Computed values

1. ordered In0.5Al0.5Sb (I-42d, no. 122), temperature: 300, bands: hse06, doping: 19: Boltzmann transport with scattering in proportion to the density of states (r2SCAN's bands fitted to HSE06's, with spin-orbit coupling) Seebeck coefficient at 300 K and an electron concentration of 10¹⁹ cm⁻³ (scattering rate proportional to the DOS) 17 μV/K, S (p = 10¹⁹ cm⁻³, T = 300 K, 1/τ ∝ DOS) 173 μV/K
2. Li2BaSiTe4 (I-42m, no. 121), temperature: 300, bands: hse06, doping: 19: Boltzmann transport with scattering in proportion to the density of states (r2SCAN's bands fitted to HSE06's, with spin-orbit coupling) Seebeck coefficient at 300 K and an electron concentration of 10¹⁹ cm⁻³ (scattering rate proportional to the DOS) -129 μV/K, S (p = 10¹⁹ cm⁻³, T = 300 K, 1/τ ∝ DOS) 175 μV/K
3. Bi2MgTe4 (R-3m, no. 166), temperature: 300, bands: hse06, doping: 19: Boltzmann transport with scattering in proportion to the density of states (r2SCAN's bands fitted to HSE06's, with spin-orbit coupling) Seebeck coefficient at 300 K and an electron concentration of 10¹⁹ cm⁻³ (scattering rate proportional to the DOS) -22 μV/K, S (p = 10¹⁹ cm⁻³, T = 300 K, 1/τ ∝ DOS) 29 μV/K
4. CaAl2Si2-type BaCd2As2 (P-3m1), temperature: 300, bands: hse06, doping: 19: Boltzmann transport with scattering in proportion to the density of states (r2SCAN's bands fitted to HSE06's, with spin-orbit coupling) Seebeck coefficient at 300 K and an electron concentration of 10¹⁹ cm⁻³ (scattering rate proportional to the DOS) -26 μV/K, S (p = 10¹⁹ cm⁻³, T = 300 K, 1/τ ∝ DOS) 92 μV/K